Within DFT (PBEsol), a (1 0 0) slab of Hf3Si2 [P4/mbm, no. 127] (17.4 Å thick film) is found to have a density of states within about 0.2 eV of the Fermi energy of 0.768 states/eV per atom.
Within rMS-RPBEl, a (1 1 0) slab of Ca5Mg [P4/mmm, no. 123] (5.6 Å thick film) is found to have a work function Φ of 2.59 eV.
Within DFT-LDA, a neutral Pt monovacancy (V_Pt) in Ca2PtPdSn4 [Amm2, no. 38] (32-atom simulation cell) is found to have a density of states within about 0.4 eV of the Fermi energy of 0.386 states/eV per atom.
Within HSE06 hybrid DFT, Cd2SSe [Pmmn, no. 59] (remark: doubtful: it includes the strain energy of another functional's geometry) is found to have a formation energy of -0.60 eV atom⁻¹.
A neutral O vacancy (next to 1 Hf) in Sr4HfCoO8 [Cmmm] (28-atom cell) was studied in HSE06 hybrid DFT (remark: doubtful: a hybrid seldom loses a moment, so this one has probably kept a false state from its start), where its calculated widest gap in the density of states around E_F equals 3.359 eV, its calculated E_gap (HOMO-LUMO) equals 3.359 eV, its net magnetic moment of the simulation cell (spin only) equals 0.000 μ_B and its largest on-site spin moment equals 0.000 μ_B.
A neutral Sc monovacancy (V_Sc) in ScGa2AlN4 [P-4m2, no. 115] (32-atom simulation cell) was studied in HLE17, where its net magnetic moment of the simulation cell (spin only) equals 1.007 μ_B and its largest on-site spin moment equals 0.221 μ_B.
Within r2SCAN+D3(BJ), a neutral Zn monovacancy (V_Zn) in ZnAl2SeTe3 [P1, no. 1] (35-atom supercell, referenced to the pure elements) (remark: doubtful: it includes the strain energy of another functional's geometry) is found to have an energy of formation of 2.66 eV.
Within HSE06 hybrid DFT, a (0 1 0) slab of Ba2YS3 [C2/m, no. 12] (12.6 Å thick film) is found to have a density of states within about 0.2 eV of the Fermi energy of 0.360 states/eV per atom.
Nb2TiVS5O3 [Cm] was studied in optB86b-vdW+U, where its density of states within about 0.4 eV of the Fermi energy equals 0.184 states/eV per atom, its spin polarization P close to the Fermi level equals 13.44 % and its largest on-site spin moment equals 1.855 μ_B.
MnInSn [P4/mbm, no. 127] was studied in DFT (PBEsol), where its net spin moment equals 0.73 μB/atom.
Within r2SCAN+rVV10+SOC, Sc at the Ta position (Sc_Ta) (14-fold site) in Ta5Al3 [Fmmm, no. 69] (on 1 of 20 sublattice sites) (remark: doubtful: it includes the strain energy of another functional's geometry) is found to have a ΔE_sub of 0.56 eV.
Within HSE12, a (10-10)-cut slab of SrPt2CuSi2 (thickness ≈ 11 Å, indices referred to the ordered cell, Co substituted for the outermost Pt) is found to have a calculated bandgap energy of 0.00 eV.